{"formula": "Ti4Pd5Zn", "sg": "P4/mmm", "xc": "WC", "near-Fermi-level density of states (DOS, window half-width ≈ 0.4 eV) [states/eV per atom]": 1.031}
{"formula": "NiAs-type CoSb(11-20) surface", "case": "5.7 Å thick layer", "xc": "DFT (LDA)", "near-Fermi-level density of states (DOS, window half-width ≈ 0.4 eV) [states/eV per atom]": 1.259, "spin polarization around the Fermi energy [%]": -33.07, "max. atomic spin moment ms [μ_B]": 0.713}
{"formula": "TiMnFe4", "sg": "F-43m", "xc": "AM05", "remark": "doubtful", "near-Fermi-level density of states (DOS, window half-width ≈ 0.4 eV) [states/eV per atom]": 0.869, "spin polarization around the Fermi energy [%]": 16.47, "max. atomic spin moment ms [μ_B]": 3.334}
{"formula": "Ta2AuAl", "sg": "P4/mmm", "case": "Hg substituting for Al (HgAl), 1 out of 8", "xc": "DFT-r2SCAN", "near-Fermi-level density of states (DOS, window half-width ≈ 0.4 eV) [states/eV per atom]": 0.522}